First-principles data

Ag at the Ir position in IrAl₆Si₂ (space group P31m, trigonal) (1 in 6) was studied in DFT (r2SCAN) (remark: doubtful), where its electronic DOS in a window of about ±0.4 eV centered on the Fermi energy equals 0.249 states/eV per atom.

Within DFT (r2SCAN), the TiIn(1 1 0) surface (space group Pmma, orthorhombic) (10.2 Å film) is found to have a surface energy of 1.4 J/m².

Within DFT (PBEsol), the BaSn₂Te₃(101̄0) surface (space group P3̄m1, trigonal) (15.9 Å film) is found to have a surface energy of 0.4 J/m².

Ti8Ta (space group I4/mmm) was studied in hybrid DFT (HSE06), where its electronic DOS in a window of about ±0.2 eV centered on the Fermi energy equals 0.992 states/eV per atom.

Within DFT (r2SCAN), P substituting for O (site 4 of 4) in CsBiNb2O7 (space group Pmc21) (1 in 28) is found to have an a-axis lattice constant of 11.61 Å, a b-axis lattice constant of 5.507 Å, a c-axis length of 5.584 Å, a mean distance between the dopant and its 2 nearest neighbours of 2.422 Å and a volume change per atom of 3.857 %.

Within PET-MAD-S 1.6 (machine-learned potential), Ba₂SnBi₂ (space group Cmc2₁, orthorhombic) is found to have a Voigt–Reuss–Hill shear modulus of 13.55 GPa, a Hill-averaged Young's modulus of 34.59 GPa, a Poisson's ratio from the Hill-averaged bulk and shear moduli of 0.276, a longitudinal wave velocity of the polycrystalline aggregate of 2.572 km/s, a speed of sound (shear waves, polycrystal) of 1.430 km/s and a Debye temperature derived from elastic moduli of 137.9 K.

Within hybrid DFT (HSE06), the neutral Y vacancy (6-fold site) in Y₃VO₇ (space group C222₁, orthorhombic) (44-atom cell) is found to have a mean radial displacement of the defect's first coordination shell (positive outward) of 0.292 Å and a maximum change in position of a host atom of 0.567 Å.

A neutral Zr interstitial in Zr₂NiAl₈ (space group P4/mmm, tetragonal) (44-atom cell, from the pure elements) was studied in hybrid DFT (HSE06) (remark: doubtful: it includes the strain energy of another functional's geometry), where its defect formation enthalpy ΔH_f equals 0.1 eV.

Within hybrid DFT (HSE06), ZrRu₂SiGe (space group I4mm, tetragonal) is found to have an average volume per atom of 16 Å³/atom.

The neutral Zn vacancy (site 1 of 2) in Mg₃Zn₄O₇ (space group C2/m, monoclinic) (42-atom cell, from the pure elements) was studied in DFT (r2SCAN), where its defect formation enthalpy ΔH_f equals 5.1 eV.

Within hybrid DFT (HSE06), the CsLiCdO₂(0 1 0) surface (space group P1̄, triclinic) (16.9 Å film) is found to have a theoretical smallest direct gap of 2.620 eV.

Within MACE-MPA-0 (machine-learned potential), PbBi₂Te₃Se (space group Pm, monoclinic) (remark: doubtful: it includes the strain energy of another functional's geometry) is found to have a formation energy from the elements of -0.3 eV atom⁻¹.